Computed values

O hopping along Si⁰-Ge(for Si²⁺)-CH2(for O) at a Si(001)/SiO2 interface, model A (entry 10: Si-Si 2.37 Å, Si-O-Si 138°) by PET-MAD (a learned potential) -> energy change ΔE of the diffusion jump 1.32 eV, activation energy for migration 3.61 eV
S-doped Ru (101̄1) GB (substitutional, tight site) by r2SCAN (CP2K, on a learned potential's structure) -> RA product 0.7545 fΩ m²
Sn in a void of the film (site 2, with 2 Ti and 9 Si as neighbours) at a contact of amorphous Ti0.50Si0.50 on Si, sample 8 by PET-MAD (a learned potential, unrelaxed) -> energy change on segregation from the bulk 3.23 eV
Σ5(210) GB in Mo with C substituted at the compressed site by PET-MAD (a learned potential) -> ΔE_seg per defect -2.16 eV, interfacial energy of the grain boundary 0.389 J m-2, excess volume V_ex 0.416 Å
C hopping along O-Si⁴⁺-O in amorphous SiO2, model A (around 79: Si-O-Si 137° and 138°) by r2SCAN (VASP, relaxed) -> energy change ΔE of the diffusion jump -0.00846 eV, activation energy for migration 2.83 eV
Sb in a void on the film side of the a-Ti₀.₅₀(Si,Ge)0.50/Si₀.₅Ge₀.₅ interface (sample 21, site 1, coordinated by 3 Ti, 4 Ge and 4 Si) by PET-MAD (a learned potential, unrelaxed) -> energy change on segregation from the bulk 0.613 eV
tungsten (110) surface with adsorbed O from an O₂ exposure of 2 × 10⁻⁶ Torr·s at 450 K by kinetic Monte Carlo on BEEF-vdW (VASP) -> atomic oxygen coverage Θ 0.32 ML
Be hop via O-Si⁴⁺-O (Si(001)/SiO₂ interface, model B, around site 9, ∠Si-O-Si 137°/151°, strain ε = +5.0%) by r2SCAN (CP2K, on a learned potential's structure) -> energy change ΔE of the diffusion jump -0.723 eV, activation energy for migration 1.36 eV
Si-site Ga at the junction of amorphous Ti₀.₅₀(Si,Ge)0.50 with Si₀.₅Ge₀.₅ (wide sample no. 6, plane 2, site no. 3, local environment: 2 Ge, 2 Si) by r2SCAN (our DFT code, unrelaxed) -> energy change on segregation from the bulk -0.2 eV, electron Schottky barrier shift Δφ_Bn 0.209 eV
In_Ge at the a-Ti₀.₅₀(Si,Ge)0.50/Si₀.₅Ge₀.₅ contact (plane 1, site 3, 2 Ge + 2 Si neighbours, sample 7) by PET-MAD (a learned potential, unrelaxed) -> energy change on segregation from the bulk -0.757 eV
oxygen left on a one-atom-thick palladium overlayer on the (0001) face of ruthenium by an exposure of 1000 L to O₂ at 450 K by kinetic Monte Carlo on r2SCAN (our DFT code) -> atomic oxygen coverage Θ 0.001 ML
Σ13(510) Mo grain boundary with O at interstitial site 1 and O substituted at the loose site by r2SCAN meta-GGA -> ΔE_seg per defect -2.09 eV, interfacial energy of the grain boundary -0.687 J m-2, excess volume V_ex 1.34 Å